{"compound": "cubic SrMg(111) contact on orthorhombic AgCu2PS4(110)", "method": "r2SCAN+rVV10 with HSE06 band edges", "remark": "this method failed a lab check: a barrier's change between two metals on one substrate", "n-type SBH [eV]": 1.24, "p-type SBH [eV]": 1.25}
{"compound": "Cr3Si/InAlAs2(110) contact", "method": "r2SCAN with HSE06 band edges", "remark": "this method failed a lab check: a barrier's change between two contacts on one III–V crystal; this method failed a lab check: a barrier's change between two nitrides or other such compounds on Si or Ge", "n-type SBH [eV]": 0.19, "p-type SBH [eV]": 1.17}
{"compound": "Gd3Si5/Si(110) contact, with segregated Ga", "method": "r2SCAN with HSE06 band edges", "remark": "this method failed its lab check; 4f levels left out", "n-type SBH [eV]": 0.62, "p-type SBH [eV]": 0.50}
{"compound": "film of a-Zr0.9Mg0.1O1.9 on GaN", "method": "r2SCAN with hybrid band edges", "remark": "a learned potential made the glass; this method failed a lab check: barrier for electrons", "conduction band discontinuity (barrier for electrons) [eV]": 1.206}
{"compound": "amorphous La0.8Y0.2O1.29N0.14 on GaN", "method": "r2SCAN with hybrid band edges", "remark": "a learned potential made the glass; this method failed a lab check: barrier for electrons", "conduction band discontinuity (barrier for electrons) [eV]": 1.111}
{"compound": "interface between Pd(111) and SiO2(001) (α-cristobalite type)", "method": "r2SCAN+rVV10 with HSE06 band edges", "n-type SBH [eV]": 3.84, "measured": "Pd on SiO2 (amorphous): Schottky barrier for electrons 4.2 eV (film)"}
{"compound": "orthorhombic AuSn4(010) contact on cubic LaP(100)", "method": "r2SCAN+rVV10 with HSE06 band edges", "remark": "this method failed a lab check: a barrier's change between two metals on one substrate", "n-type SBH [eV]": -0.37, "p-type SBH [eV]": 0.45}
{"compound": "V3Si/H-terminated diamond(111) contact", "method": "r2SCAN with HSE06 band edges", "remark": "this method failed its lab check", "n-type SBH [eV]": 4.74, "p-type SBH [eV]": 0.56}